{"formula": "3C-SiC", "sg": "F-43m", "case": "interstitial Co, charge -1", "xc": "HSE06 hybrid DFT", "distance from Co to C (the 4 nearest C) [Å]": 1.99, "stretching force constant between Co and C (the 4 nearest C) [eV/Å²]": 10.6, "distance from Co to Si (the 6 nearest Si) [Å]": 2.22, "stretching force constant between Co and Si (the 6 nearest Si) [eV/Å²]": 4.5}
{"formula": "SnF₄ (bulk)", "sg": "I4/mmm", "case": "etch reaction SnF4(s) + 4 HI(g) → SnI4(g) + 4 HF(g)", "xc": "HSE06-D3(BJ)//r²SCAN+rVV10", "remark": "only r2SCAN+rVV10 has a lab check's verdict", "overall reaction energy per atom removed [eV]": -1.39}
{"formula": "polar orthorhombic (Pca21) ZrO2 with N on 3.12% of the anion sites and compensating vacancies on 1.56% of the O sites", "case": "(111) film at 0% biaxial strain, Zr32O61N2 cell, uniform polarization reversal with the polar and spacer layers swapping roles", "xc": "HSE06 on r²SCAN+rVV10 geometries", "calculated band gap (at the transition state) [eV]": 4.4}
{"formula": "wurtzite ZnO with 16.7% Co on the cation sublattice", "case": "zero external stress, single Zn₄₀Co₈O₄₈ SQS cell, lowest-lying free (unconstrained) switching path found, 48-f.u. cell", "xc": "r2SCAN meta-GGA", "remark": "not checked against measurements; a structure has almost no gap, so the k-mesh may be too coarse", "switching barrier [meV per formula unit]": 62.3}
{"formula": "gas-phase protolysis Rh(C2H4)2(acac) + N2H4 → Rh(NH2NH)(C2H4)2 + Hacac", "case": "Hacac: acetylacetone (enol), acac: acetylacetonate", "xc": "ωB97M-V//ωB97X-D3(BJ)", "Eckart tunneling factor at the highest transition state (100 °C)": 1, "Eckart tunneling factor at the highest transition state (200 °C)": 1, "Eckart tunneling factor at the highest transition state (300 °C)": 1, "Eckart tunneling factor at the highest transition state (400 °C)": 1}
{"formula": "clean m-HfO₂(1̄11)", "case": "N atom (in C2H6N; bonded to 2 C, and to Hf of the surface) of the adsorbed product of the step Sn(NMe2)4 → Sn(NMe2)3* + NMe2*, adsorption density 0.76 nm⁻²", "xc": "PBEsol ΔSCF on r²SCAN+rVV10 geometries", "remark": "its lab check passed, but had no case like this; the product may have lower forms", "core-level N 1s binding energy (from the vacuum level of the adsorbate-free surface, calibrated to one measured line) [eV]": 402.34}
{"formula": "α-quartz SiO2", "sg": "P3221", "case": "Zr on Si's site next to interstitial Li, in its lowest form at each charge", "xc": "HSE06 hybrid DFT", "remark": "the supercell may bias an open shell's anisotropy; it may have changed its form; not checked against measurements", "transition level above the valence band top at -2% biaxial strain in the (001) plane (+1/0) [eV]": 6.117, "transition level above the valence band top at +2% biaxial strain in the (001) plane (+1/0) [eV]": 5.615}
{"formula": "diffusion of Mn along the (101̄2)[12̄10] symmetric tilt GB in hcp Ru", "xc": "RPBE", "remark": "the same calculation in r2SCAN missed its lab check", "energy of the substitutional Mn above the most stable state of Mn there [eV]": 0.00, "energy of the pair of substitutional Mn and a vacancy on Ru sites above the most stable state of Mn there [eV]": 1.44, "energy of the Mn interstitial or interstitialcy above the most stable state of Mn there [eV]": 2.85}